## surface reaction CH₂CCH₂(ads) + O(ads) → CH₂CCH(ads) + OH(ads) on Mo(111)
r2SCAN+rVV10//rev-vdW-DF2 results
remark: not checked against measurements
reaction energy (each species adsorbed separately): -0.26 eV

## a-HfO₂ with an OH site density of 6.7 sites/nm², (1-ethyl-1,4-cyclohexadiene)(ethylbenzene)ruthenium adsorbed, 1.19 nm² cell
rev-vdW-DF2//r2SCAN+rVV10 results
remark: not checked against measurements; crowded by its periodic images; one patch of a glass that a learned potential made
molecular adsorption energy (negative if bound): -1.15 eV

## clean Ru(0001) vs. SiOCH modelled as methylated a-SiO₂ with 2.8 Si-CH₃/nm² and 1.4 OH/nm², initial uptake of tricarbonyl(trimethylenemethane)ruthenium after the inhibitor 3-hexyne (100 Pa; a full layer wherever it stays), precursor at 10 Pa
transition-state theory on rev-vdW-DF2//r2SCAN+rVV10 (no better than guessing on published processes) results
remark: this method missed its lab check on sticking probabilities; first steps on ideal surfaces, not a film's selectivity; one patch of a glass that a learned potential made; the slab may have a lower form; this approach missed its lab check on selectivity; uptake on Ru(0001) is rough; uptake on SiOCH may be too low
log10 of the uptake rate on Ru(0001) over that on SiOCH (150 °C): -13.8

## O₂ interstitial in amorphous In-Zn oxide with a cation ratio of In:Zn = 1:1, at a site beside a void where it rests at charge 0 as a triplet O2 molecule, with O bonded to no metal, and O bonded to no metal, Fermi level at the conduction band minimum, against O2 gas
r2SCAN meta-GGA results
remark: a learned potential made the glass; not checked against measurements, and a related check on crystals missed; without dispersion; one site in one model
formation energy (charge 0): 2.00 eV
formation energy (charge -1): 0.27 eV